compound  space group  method  result
Ag2 La1 Sn2  P2$_1$/m, #11  r2SCAN  average atomic basin volume of lanthanum from Bader analysis 25.2 Å3; average atomic basin volume of silver from Bader analysis 22.7 Å3; average atomic basin volume of tin from Bader analysis 26.3 Å3
Ag3 Y4  I4/mmm, #139  r2SCAN  average atomic basin volume of yttrium from Bader analysis 22.1 Å3; average atomic basin volume of silver from Bader analysis 28.8 Å3
Ac1 Pt2 Th1  R$\bar{3}$m, #166  r2SCAN  average atomic basin volume of actinium from Bader analysis 25.3 Å3; average atomic basin volume of thorium from Bader analysis 22.2 Å3; average atomic basin volume of platinum from Bader analysis 32.0 Å3
CaYNi2Al4  Amm2  r2SCAN  average atomic basin volume of calcium from Bader analysis 13.7 Å3; average atomic basin volume of yttrium from Bader analysis 16.6 Å3; average atomic basin volume of nickel from Bader analysis 27.7 Å3; average atomic basin volume of aluminum from Bader analysis 14.7 Å3